First-principles data

Q: What does r2SCAN meta-GGA give for PtPd2Co [P4/mmm, No. 123]?
A: The quadrupole coupling size (Pd) is 22.4 MHz and the highest NQR line (Pd) is 6.73 MHz.

Q: What does r2SCAN meta-GGA give for Ir2RhRuLa6 [R3, No. 146]?
A: The wavelength (dip in reflectance) is 560 nm and the reflectance (dip in reflectance) is 48 %.

Task: estimate the r2SCAN+U result for Ba2UCmO6 [Fm-3m, No. 225].
Answer: mean Bader charge (Ba) 1.60 e, mean Bader charge (U) 2.75 e, mean Bader charge (Cm) 2.07 e and mean Bader charge (O) -1.34 e

Task: estimate the r2SCAN+rVV10 result for BiPtBa [P-6m2, No. 187].
Answer: mean Bader basin volume (Ba) 27.6 Å³, mean Bader basin volume (Pt) 31.8 Å³ and mean Bader basin volume (Bi) 32.8 Å³

Task: estimate the r2SCAN meta-GGA result for Pd5ScGe [P4/mmm, No. 123].
Answer: permittivity at 633 nm (ε1) 7.2 and permittivity at 633 nm (ε2) 31

Q: What does r2SCAN meta-GGA give for Na2Cu2NpS4 [C2/m]?
A: The nearest neighbours (Cu–S) is 2.31 Å, the nearest neighbours (Np–S) is 2.70 Å and the nearest neighbours (Na–S) is 2.90 Å.

Task: estimate the r2SCAN meta-GGA result for CaNaB5O9 [P21/c, No. 14].
Answer: electrons per atom (filled shells, B 2p) 1.1, band centre from the valence band top (filled shells, B 2p) -4.91 eV, electrons per atom (filled shells, O 2p) 5.0 and band centre from the valence band top (filled shells, O 2p) -2.86 eV

Task: estimate the r2SCAN meta-GGA result for Cu3K2RbP2 [R-3m, No. 166].
Answer: quadrupole coupling size (K) 1.25 MHz, highest NQR line (K) 0.623 MHz, field gradient Vzz (Cu) -9.99 ×10²¹ V/m², field gradient's asymmetry (Cu) 0.07, quadrupole coupling size (Cu) 53.2 MHz and highest NQR line (Cu) 26.6 MHz

Q: What does r2SCAN meta-GGA give for ZrHf2Ge [Cmcm, No. 63]?
A: The volume is 21 Å³ per atom.

Task: estimate the r2SCAN meta-GGA result for Ca7Sr3Ba2 [P2/m, No. 10].
Answer: magnetisation 0.012 T and spin polarisation at Fermi level 11 %

Task: estimate the r2SCAN meta-GGA result for Sn2Al4NiCa2 [I4/mmm, No. 139].
Answer: states at Fermi level with spin-orbit coupling 0.34 per eV per atom

Q: What does r2SCAN meta-GGA give for Ni4MnLa [Cmmm, No. 65]?
A: The bulk modulus is 128 GPa.